Computed values

## orthorhombic MgSeO4 (Pnma, orthorhombic), Mg interstitial (Mg_i)
r²SCAN with HSE06 band edges results
remark: further charges may be stable
(2+/+) level relative to the valence band maximum: 3.11 eV
(2+/+) level's depth below the conduction band minimum: 2.51 eV
(+/0) level relative to the valence band maximum: 3.60 eV
donor ionization energy (+/0): 2.03 eV

## NbRh (P2/m), (100) surface, ending in Rh over NbRh and, on the other side, ending in NbRh over Nb
r²SCAN results
average surface energy: 2.40 J/m^2
mean tensile surface stress averaged over in-plane directions: 2.4 N/m

## monoclinic GdP5(1 0 0) slab (P21/m, monoclinic), terminated by a half-occupied layer of Gd, with 3 P, 2 P, 2 P, 3 P, 2 Gd and 3 P beneath
r²SCAN results
mean in-plane tensile surface stress: -1.7 N/m

## quartz-type GeO2, H interstitial neighboring a F-on-O substitution (H_i–F_O)
HSE results
E_bind for F_O⁺ + H_i⁺ ⇌ (F_O-H_i)²⁺ (isolated defects minus complex): -0.39 eV
E_bind for F_O⁻ + H_i⁺ ⇌ (F_O-H_i)⁰ (isolated defects minus complex): 1.21 eV

## triclinic Al17O21N3 (P1, triclinic), N interstitial (N_i), defect formation energy minimized over growth conditions
r²SCAN with HSE06 band edges results
remark: further charges may be stable
E_f(q = -3, EF = E_VBM): 17.00 eV

## monoclinic TaVO5 (P21/c, monoclinic), Cl-on-O substitution (Cl_O), Wyckoff 4e, x = 0.42, y = 0.24, z = 0.55
r²SCAN with HSE06 band edges results
remark: further charges may be stable
number of unpaired electrons (q = +1): 0.00
number of unpaired electrons (q = 0): 1

## monoclinic VS3 (P21/m, monoclinic)
r²SCAN+rVV10 results
E_exf per unit area: 22.1 meV/Å²
energy per atom required to isolate a layer from the bulk: 45 meV per atom
monolayer IP: 5.26 eV
electron affinity of the monolayer: 4.67 eV

## TaRu3 (P-6m2), (10-11) surface, ending in Ru over Ta
r²SCAN results
work function Φ: 4.5 eV

## monoclinic MgGeN2 (Cm, monoclinic), N-on-Ge antisite (N_Ge), crystallographic site 2a located at 0.5, 0, 0.51
r²SCAN with HSE06 band edges results
(+/0) level relative to the valence band maximum: 0.59 eV
donor ionization energy (+/0): 2.17 eV
acceptor ionization energy (0/−): 1.76 eV
(0/−) level's depth below the conduction band minimum: 1.00 eV

## monoclinic NaCaSiO3(OH) (P21, monoclinic), Al-on-Si substitution (Al_Si)
HSE results
remark: further charges may be stable
acceptor ionization energy (0/−): 1.03 eV
(0/−) level's depth below the conduction band minimum: 5.27 eV

## monoclinic Bi2(SeO3)3(1 0 -1) slab (P21/c, monoclinic), O-terminated, with O and 2 Se beneath
r²SCAN results
occupied surface-state energy relative to the VBM: 0.10 eV
onset of empty surface states below the bulk CB edge: 0.15 eV
mean in-plane tensile surface stress: 0.3 N/m

## orthorhombic RbBF4(1 0 0) slab (Pnma, orthorhombic), Rb-terminated, with F beneath
r²SCAN results
surface energy per unit area: 0.2 J/m^2

## Hf0.5Ti0.5CuSn (P63mc, hexagonal), disordered solid solution
r²SCAN results
mean separation between nearest-neighbor titanium atoms: 3.12 Å
average Ti–Hf bond length: 3.16 Å
average Ti–Cu bond length: 3.01 Å
average Ti–Sn bond length: 2.97 Å
mean separation between nearest-neighbor hafnium atoms: 3.20 Å
average Hf–Cu bond length: 3.01 Å

## InGa3N4 (P3m1), In vacancy, in equilibrium with the phases into which the crystal would decompose
r²SCAN with HSE06 band edges results
remark: further charges may be stable
defect formation enthalpy with the Fermi energy at midgap: 3.47 eV

## PtIn6Ge2O9 (Fm-3m), interstitial O
r²SCAN with HSE06 band edges results
zero-phonon line energy E_ZPL for capture of a hole by the defect with charge -1: 1.59 eV
relaxation energy E_rel (hole capture, initial charge -1): 0.79 eV
mean phonon energy Eph for capture of a hole by the -1 charge state: 30 meV
lower limit on the Huang–Rhys factor for hole capture by a center of charge -1: 26.0
classical barrier ΔEb for non-radiative hole capture in the -1 charge state: 0.20 eV
luminescence band maximum for radiative capture of a hole by the defect with charge -1: 0.80 eV

## tetragonal Ta4CoP(1 1 0) slab (P4/mcc, tetragonal), terminated by a half-occupied layer of CoP, with Ta beneath
r²SCAN results
outward displacement of the outermost Co atoms relative to the slab centre: -0.20 Å
outward displacement of the outermost P atoms relative to the slab centre: -0.17 Å